Simulation summary

1. MnB₃ (space group P-6m2, #187): DFT (r2SCAN) crystallographic density Dx 4.95 g cm⁻³, energy above the convex hull of competing phases 104 meV per atom, E_coh 5.62 eV atom⁻¹, electronic density of states at the Fermi level N(EF) 0.15 per eV per atom
2. Nb₄Si (space group P4bm, #100), no spin: DFT (r2SCAN) crystallographic density Dx 7.75 g cm⁻³, E_coh 6.36 eV atom⁻¹, electronic density of states at the Fermi level N(EF) 0.636 per eV per atom [measured: Nb4Si (hexagonal): density 8.01 g/cm³ (theoretical density)]